When Y_{Mg} in periclase (magnesium oxide) (charge +1, no free-carrier scattering, 1e20 defects/cm³) is calculated with r²SCAN + T-matrix and Boltzmann transport (remark: this method missed its lab check on dopants that give free carriers; the defect's scattering is probably a little low), the average inverse phonon lifetime due to defects at 2 THz is 0.65 ns⁻¹, the average inverse phonon lifetime due to defects at 3 THz is 3.9 ns⁻¹, the average inverse phonon lifetime due to defects at 4 THz is 24 ns⁻¹, the average inverse phonon lifetime due to defects at 6 THz is 180 ns⁻¹, the average inverse phonon lifetime due to defects at 8 THz is 90 ns⁻¹ and the average inverse phonon lifetime due to defects at 12 THz is 180 ns⁻¹. When F_{N} in c-boron nitride (charge +1, 1 unpaired electron, no free-carrier scattering, 1e20 defects/cm³) is calculated with HSE06 (partly with r²SCAN force constants) + T-matrix and Boltzmann transport (remark: the same calculation in r2SCAN missed its lab check on dopants that give free carriers; the defect's scattering is probably a little low; leaves out scattering by the defect's spin or reorientation; from a small supercell, whose images affect the defect strongly; rough, as an atom is too loosely held to be harmonic; rough, as its distortion may be an artifact of one k-point), the average inverse phonon lifetime due to defects at 3 THz is 26 ns⁻¹, the average inverse phonon lifetime due to defects at 4 THz is 130 ns⁻¹, the average inverse phonon lifetime due to defects at 6 THz is 14 ns⁻¹, the average inverse phonon lifetime due to defects at 8 THz is 84 ns⁻¹, the average inverse phonon lifetime due to defects at 12 THz is 86 ns⁻¹ and the average inverse phonon lifetime due to defects at 16 THz is 120 ns⁻¹. We ran PBEsol (partly with r²SCAN force constants) + T-matrix and Boltzmann transport on As on O's site in wurtzite ZnO (P63mc) (neutral, 1 unpaired electron, 1e20 defects/cm³) (remark: the same calculation in r2SCAN missed its lab check; leaves out scattering by the defect's spin or reorientation; sensitive to a small gap between the defect's levels) and found that its average inverse phonon lifetime due to defects at 1.5 THz is 80 ns⁻¹, its average inverse phonon lifetime due to defects at 2 THz is 150 ns⁻¹, its average inverse phonon lifetime due to defects at 3 THz is 72 ns⁻¹ and its average inverse phonon lifetime due to defects at 4 THz is 65 ns⁻¹. We ran PBEsol (partly with r²SCAN force constants) + T-matrix and Boltzmann transport on Zn_{Zr} in monoclinic zirconia (P21/c) (charge -2, no free-carrier scattering, 1e20 defects/cm³) (remark: the same calculation in r2SCAN missed its lab check on dopants that give free carriers; the defect's scattering is probably a little low; the host's anharmonic force constants fit less well than usual) and found that its average inverse phonon lifetime due to defects at 1.5 THz is 7.7 ns⁻¹, its average inverse phonon lifetime due to defects at 2 THz is 34 ns⁻¹, its average inverse phonon lifetime due to defects at 3 THz is 130 ns⁻¹, its average inverse phonon lifetime due to defects at 4 THz is 110 ns⁻¹, its average inverse phonon lifetime due to defects at 6 THz is 120 ns⁻¹ and its average inverse phonon lifetime due to defects at 8 THz is 130 ns⁻¹. When gallium vacancies in beta-gallium oxide (C2/m) (tetrahedral Ga site, charge -3, no free-carrier scattering, 1e20 defects/cm³) is calculated with PBEsol (partly with r²SCAN force constants) + T-matrix and Boltzmann transport (remark: the same calculation in r2SCAN missed its lab check on dopants that give free carriers; the defect's scattering is probably a little low; the change in the bonds probably reaches beyond the atoms calculated; a lower structure may have been missed; this charge state may not be the stable one), the average inverse phonon lifetime due to defects at 1.5 THz is 8.3 ns⁻¹, the average inverse phonon lifetime due to defects at 2 THz is 31 ns⁻¹, the average inverse phonon lifetime due to defects at 3 THz is 130 ns⁻¹, the average inverse phonon lifetime due to defects at 4 THz is 140 ns⁻¹ and the average inverse phonon lifetime due to defects at 6 THz is 130 ns⁻¹. When interstitial H in bixbyite In2O3 (Ia-3) (charge +1, no free-carrier scattering, 1e20 defects/cm³) is calculated with HSE06 (partly with r²SCAN force constants) + T-matrix and Boltzmann transport (remark: the same calculation in r2SCAN missed its lab check on dopants that give free carriers; the defect's scattering is probably a little low), the average inverse phonon lifetime due to defects at 0.5 THz is 0.0091 ns⁻¹, the average inverse phonon lifetime due to defects at 1 THz is 0.16 ns⁻¹, the average inverse phonon lifetime due to defects at 1.5 THz is 0.89 ns⁻¹, the average inverse phonon lifetime due to defects at 2 THz is 3.5 ns⁻¹, the average inverse phonon lifetime due to defects at 3 THz is 20 ns⁻¹ and the average inverse phonon lifetime due to defects at 4 THz is 27 ns⁻¹. We ran HSE06 (partly with r²SCAN force constants) + T-matrix and Boltzmann transport on Gd_{Ga} in cubic gallium arsenide (neutral, 1e20 defects/cm³) (remark: the same calculation in r2SCAN missed its lab check; from a small supercell, whose images affect the defect strongly) and found that its average inverse phonon lifetime due to defects at 0.5 THz is 0.20 ns⁻¹, its average inverse phonon lifetime due to defects at 1 THz is 11 ns⁻¹, its average inverse phonon lifetime due to defects at 1.5 THz is 98 ns⁻¹, its average inverse phonon lifetime due to defects at 2 THz is 99 ns⁻¹, its average inverse phonon lifetime due to defects at 3 THz is 56 ns⁻¹ and its average inverse phonon lifetime due to defects at 4 THz is 6.6 ns⁻¹. We ran HSE06 (partly with r²SCAN force constants) + T-matrix and Boltzmann transport on Cl on C's site in 4H-SiC (P63mc) (4H polytype, hexagonal (h) C site, charge +3, no free-carrier scattering, 1e20 defects/cm³) (remark: the same calculation in r2SCAN missed its lab check on dopants that give free carriers; the defect's scattering is probably a little low; from a small supercell, whose images affect the defect strongly) and found that its average inverse phonon lifetime due to defects at 2 THz is 0.19 ns⁻¹, its average inverse phonon lifetime due to defects at 3 THz is 1.1 ns⁻¹, its average inverse phonon lifetime due to defects at 4 THz is 4.5 ns⁻¹, its average inverse phonon lifetime due to defects at 6 THz is 94 ns⁻¹, its average inverse phonon lifetime due to defects at 8 THz is 160 ns⁻¹ and its average inverse phonon lifetime due to defects at 12 THz is 96 ns⁻¹. We ran PBEsol (partly with r²SCAN force constants) + T-matrix and Boltzmann transport on H on P's site in zinc-blende GaP (F-43m) (neutral, H relaxed off the site, like an interstitial beside a vacancy, 1e20 defects/cm³) (remark: the same calculation in r2SCAN missed its lab check) and found that its average inverse phonon lifetime due to defects at 0.5 THz is 0.044 ns⁻¹, its average inverse phonon lifetime due to defects at 1 THz is 0.88 ns⁻¹, its average inverse phonon lifetime due to defects at 1.5 THz is 7.8 ns⁻¹, its average inverse phonon lifetime due to defects at 2 THz is 83 ns⁻¹ and its average inverse phonon lifetime due to defects at 3 THz is 77 ns⁻¹. We ran r²SCAN + T-matrix and Boltzmann transport on In_{B} in cubic boron arsenide (F-43m) (neutral, 1e20 defects/cm³) (remark: this method missed its lab check) and found that its average inverse phonon lifetime due to defects at 1.5 THz is 1.0 ns⁻¹, its average inverse phonon lifetime due to defects at 2 THz is 6.2 ns⁻¹, its average inverse phonon lifetime due to defects at 3 THz is 300 ns⁻¹, its average inverse phonon lifetime due to defects at 4 THz is 63 ns⁻¹, its average inverse phonon lifetime due to defects at 6 THz is 67 ns⁻¹ and its average inverse phonon lifetime due to defects at 8 THz is 49 ns⁻¹. When As on B's site in zinc-blende BP (F-43m) (charge +1, 1 unpaired electron, no free-carrier scattering, 1e20 defects/cm³) is calculated with HSE06 (partly with r²SCAN force constants) + T-matrix and Boltzmann transport (remark: the same calculation in r2SCAN missed its lab check on dopants that give free carriers; leaves out scattering by the defect's spin or reorientation; from a small supercell, whose images affect the defect strongly), the average inverse phonon lifetime due to defects at 1.5 THz is 0.29 ns⁻¹, the average inverse phonon lifetime due to defects at 2 THz is 1.1 ns⁻¹, the average inverse phonon lifetime due to defects at 3 THz is 15 ns⁻¹, the average inverse phonon lifetime due to defects at 4 THz is 540 ns⁻¹, the average inverse phonon lifetime due to defects at 6 THz is 77 ns⁻¹ and the average inverse phonon lifetime due to defects at 8 THz is 110 ns⁻¹. We ran HSE06 (partly with r²SCAN force constants) + T-matrix and Boltzmann transport on Bi on P's site in zinc-blende InP (F-43m) (neutral, 1e20 defects/cm³) (remark: the same calculation in r2SCAN missed its lab check) and found that its average inverse phonon lifetime due to defects at 0.5 THz is 0.15 ns⁻¹, its average inverse phonon lifetime due to defects at 1 THz is 9.8 ns⁻¹, its average inverse phonon lifetime due to defects at 1.5 THz is 90 ns⁻¹, its average inverse phonon lifetime due to defects at 2 THz is 46 ns⁻¹ and its average inverse phonon lifetime due to defects at 3 THz is 41 ns⁻¹. We ran PBEsol (partly with r²SCAN force constants) + T-matrix and Boltzmann transport on Ge on Ga's site in wurtzite GaN (P63mc) (charge +1, no free-carrier scattering, 1e20 defects/cm³) (remark: the same calculation in r2SCAN missed its lab check on dopants that give free carriers; the defect's scattering is probably a little low) and found that its average inverse phonon lifetime due to defects at 1 THz is 0.0033 ns⁻¹, its average inverse phonon lifetime due to defects at 1.5 THz is 0.018 ns⁻¹, its average inverse phonon lifetime due to defects at 2 THz is 0.059 ns⁻¹, its average inverse phonon lifetime due to defects at 3 THz is 0.37 ns⁻¹, its average inverse phonon lifetime due to defects at 4 THz is 1.9 ns⁻¹ and its average inverse phonon lifetime due to defects at 6 THz is 8.0 ns⁻¹. We ran PBEsol (partly with r²SCAN force constants) + T-matrix and Boltzmann transport on Mg_{In} in indium gallium zinc oxide (R3m) (ordered model, charge +1, no free-carrier scattering, 1e20 defects/cm³) (remark: the same calculation in r2SCAN missed its lab check on dopants that give free carriers; the defect's scattering is probably a little low; the real, disordered material conducts heat much less well) and found that its average inverse phonon lifetime due to defects at 0.5 THz is 0.11 ns⁻¹, its average inverse phonon lifetime due to defects at 1 THz is 1.8 ns⁻¹, its average inverse phonon lifetime due to defects at 1.5 THz is 12 ns⁻¹, its average inverse phonon lifetime due to defects at 2 THz is 34 ns⁻¹, its average inverse phonon lifetime due to defects at 3 THz is 69 ns⁻¹ and its average inverse phonon lifetime due to defects at 4 THz is 83 ns⁻¹. We ran r²SCAN + T-matrix and Boltzmann transport on H_{i} in diamond-cubic germanium (Fd-3m) (charge +1, no free-carrier scattering, 1e20 defects/cm³) (remark: this method missed its lab check on dopants that give free carriers; rough, as an atom is too loosely held to be harmonic) and found that its average inverse phonon lifetime due to defects at 0.5 THz is 0.0035 ns⁻¹, its average inverse phonon lifetime due to defects at 1 THz is 0.059 ns⁻¹, its average inverse phonon lifetime due to defects at 1.5 THz is 0.73 ns⁻¹, its average inverse phonon lifetime due to defects at 2 THz is 35 ns⁻¹, its average inverse phonon lifetime due to defects at 3 THz is 13 ns⁻¹ and its average inverse phonon lifetime due to defects at 4 THz is 3.9 ns⁻¹. When Ti on Al's site in wurtzite AlN (P63mc) (neutral, 1 unpaired electron, 1e20 defects/cm³) is calculated with HSE06 (partly with r²SCAN force constants) + T-matrix and Boltzmann transport (remark: the same calculation in r2SCAN missed its lab check; leaves out scattering by the defect's spin or reorientation), the average inverse phonon lifetime due to defects at 2 THz is 0.56 ns⁻¹, the average inverse phonon lifetime due to defects at 3 THz is 4.2 ns⁻¹, the average inverse phonon lifetime due to defects at 4 THz is 38 ns⁻¹, the average inverse phonon lifetime due to defects at 6 THz is 160 ns⁻¹, the average inverse phonon lifetime due to defects at 8 THz is 79 ns⁻¹ and the average inverse phonon lifetime due to defects at 12 THz is 50 ns⁻¹. When N_{i} in diamond cubic silicon (Fd-3m) (neutral, 1 unpaired electron, 1e20 defects/cm³) is calculated with PBEsol (partly with r²SCAN force constants) + T-matrix and Boltzmann transport (remark: the same calculation in r2SCAN missed its lab check; leaves out scattering by the defect's spin or reorientation; from a small supercell, whose images affect the defect strongly), the average inverse phonon lifetime due to defects at 1 THz is 0.11 ns⁻¹, the average inverse phonon lifetime due to defects at 1.5 THz is 0.76 ns⁻¹, the average inverse phonon lifetime due to defects at 2 THz is 7.2 ns⁻¹, the average inverse phonon lifetime due to defects at 3 THz is 87 ns⁻¹, the average inverse phonon lifetime due to defects at 4 THz is 100 ns⁻¹ and the average inverse phonon lifetime due to defects at 6 THz is 100 ns⁻¹. We ran HSE06 (partly with r²SCAN force constants) + T-matrix and Boltzmann transport on Mo_{i} in cubic diamond (carbon) (neutral, 1e20 defects/cm³) (remark: the same calculation in r2SCAN missed its lab check; from a small supercell, whose images affect the defect strongly) and found that its average inverse phonon lifetime due to defects at 4 THz is 5.2 ns⁻¹, its average inverse phonon lifetime due to defects at 6 THz is 110 ns⁻¹, its average inverse phonon lifetime due to defects at 8 THz is 670 ns⁻¹, its average inverse phonon lifetime due to defects at 12 THz is 99 ns⁻¹, its average inverse phonon lifetime due to defects at 16 THz is 180 ns⁻¹ and its average inverse phonon lifetime due to defects at 24 THz is 170 ns⁻¹. When Fe_{Si} in beta-silicon nitride (charge -2, 4 unpaired electrons, no free-carrier scattering, 1e20 defects/cm³) is calculated with HSE06 (partly with r²SCAN force constants) + T-matrix and Boltzmann transport (remark: the same calculation in r2SCAN missed its lab check on dopants that give free carriers; the defect's scattering is probably a little low; leaves out scattering by the defect's spin or reorientation; this method makes the pure crystal's conductivity far too high), the average inverse phonon lifetime due to defects at 2 THz is 1.8 ns⁻¹, the average inverse phonon lifetime due to defects at 3 THz is 40 ns⁻¹, the average inverse phonon lifetime due to defects at 4 THz is 240 ns⁻¹, the average inverse phonon lifetime due to defects at 6 THz is 230 ns⁻¹, the average inverse phonon lifetime due to defects at 8 THz is 190 ns⁻¹ and the average inverse phonon lifetime due to defects at 12 THz is 150 ns⁻¹. When P_{O} in α-alumina (R-3c) (neutral, 1 unpaired electron, 1e20 defects/cm³) is calculated with PBEsol (partly with r²SCAN force constants) + T-matrix and Boltzmann transport (remark: the same calculation in r2SCAN missed its lab check; leaves out scattering by the defect's spin or reorientation), the average inverse phonon lifetime due to defects at 2 THz is 1.4 ns⁻¹, the average inverse phonon lifetime due to defects at 3 THz is 8.9 ns⁻¹, the average inverse phonon lifetime due to defects at 4 THz is 56 ns⁻¹, the average inverse phonon lifetime due to defects at 6 THz is 220 ns⁻¹, the average inverse phonon lifetime due to defects at 8 THz is 180 ns⁻¹ and the average inverse phonon lifetime due to defects at 12 THz is 190 ns⁻¹. We ran r²SCAN + T-matrix and Boltzmann transport on Ga_{Ge} in zinc-blende GeSi (ordered model, charge -1, no free-carrier scattering, 1e20 defects/cm³) (remark: this method missed its lab check on dopants that give free carriers; the real, disordered material conducts heat much less well) and found that its average inverse phonon lifetime due to defects at 0.5 THz is 0.00094 ns⁻¹, its average inverse phonon lifetime due to defects at 1 THz is 0.014 ns⁻¹, its average inverse phonon lifetime due to defects at 1.5 THz is 0.073 ns⁻¹, its average inverse phonon lifetime due to defects at 2 THz is 0.30 ns⁻¹, its average inverse phonon lifetime due to defects at 3 THz is 8.1 ns⁻¹ and its average inverse phonon lifetime due to defects at 4 THz is 7.9 ns⁻¹.